{"compound": "SrHfO3", "space_group": "R-3c", "system": "Sb substituting for Hf, 1 in 6", "method": "PBEsol", "net μ_spin per cell [μ_B]": 1, "highest spin magnetic moment among all atomic sites [μ_B]": 0.211}
{"compound": "FeCoNi₂(101̄0) surface", "space_group": "P3̄m1, No. 164", "system": "film 4.3 angstroms in thickness", "method": "HISS", "net magnetization [Bohr magnetons per atom]": 1.72}
{"compound": "RhCo₄", "space_group": "P6̄m2, No. 187", "system": "Ru_Rh defect, 25% Ru-doped", "method": "r2SCAN", "electronic DOS in a window of about ±0.4 eV centered on the Fermi energy [states/eV per atom]": 0.875, "electron spin polarization in an energy window around EF [%]": -52.03, "net μ_spin per cell [μ_B]": 31.07, "highest spin magnetic moment among all atomic sites [μ_B]": 2.096}
{"compound": "MgV2Cl6", "space_group": "C2/m", "system": "sheet, 2 layers", "method": "r2SCAN", "remark": "not the ground state", "ionization potential [eV]": 5.32}
{"compound": "ScMnSi", "space_group": "P4/nmm, No. 129", "method": "MACE-MPA-0 (machine-learned potential)", "E_form [eV/atom]": -0.65}
{"compound": "NbSe₅", "space_group": "Cmcm, No. 63", "system": "2D sheet, 1L", "method": "rVV10", "electronic DOS in a window of about ±0.2 eV centered on the Fermi energy [states/eV per atom]": 0.359}
{"compound": "Ca₂CoPt₃Si₄", "space_group": "P4̄m2, No. 115", "system": "neutral Caᵢ defect, supercell of 30 atoms", "method": "r2SCAN+rVV10", "remark": "doubtful", "net μ_spin per cell [μ_B]": 1.343}
{"compound": "AgZnGaSe3", "space_group": "Cm", "system": "(010) surface, 8.0 Å film", "method": "N12-SX", "remark": "doubtful: this k-mesh is coarse for a metal", "ionization potential [eV]": 6.04}
{"compound": "Nb₃V(1 1 0) surface", "space_group": "Fm3̄m, No. 225", "system": "film 4.5 angstroms in thickness", "method": "r2SCAN", "surface formation energy [J/m2]": 2.24}
{"compound": "MgScZnIn(1 1 0) surface", "space_group": "F4̄3m, No. 216", "system": "film 16.8 angstroms in thickness", "method": "r2SCAN", "surface formation energy [J/m2]": 0.92}
{"compound": "ZnP2", "space_group": "Pna21", "system": "(100) surface, 13.8 Å film", "method": "HSE06", "average nearest-neighbor distance [Å]": 2.234, "z_max − z_min of the slab's atomic positions [Å]": 12.05, "minimum interatomic distance [Å]": 2.168}
{"compound": "Na₃NbSe₄", "space_group": "I4̄3m, No. 217", "method": "PBEsol", "bulk modulus B [GPa]": 23}